Calculated properties

SnMgAt4, neutral astatine-site vacancy (next to 1 Mg and 2 Sn) in a sheet, supercell of 36 atoms by r²SCAN → height difference Δz between the highest and lowest atoms 3.949 Å, average nearest-neighbor outward relaxation at the defect site -0.094 Å, largest displacement of a host atom 0.541 Å
Cu3BiY2O6 in #12 by r²SCAN → electron effective mass m* 2.07 mₑ